First-principles data

PET-OMat-S+D3(BJ) (machine-learned potential) run on WSSe (space group Pmma, No. 51), neutral V(W) (next to 4 S and 2 Se), 24-atom cell, from the pure elements finished: energy of formation = 5.56 eV
optB88-vdW run on ordered CaAl0.5Ga3.5 (space group C222, No. 21) (remark: doubtful: it includes the strain energy of another functional's geometry) finished: formation energy from the elements = -0.38 eV per atom
GGA-PBEsol run on VWGeSi3 (space group Amm2, No. 38) finished: computed band-gap energy = 0.00 eV
GGA-PBEsol run on SrMgPd2 (space group R-3m), (11-20) surface, 13.5 Å film finished: E_surf = 0.97 J m-2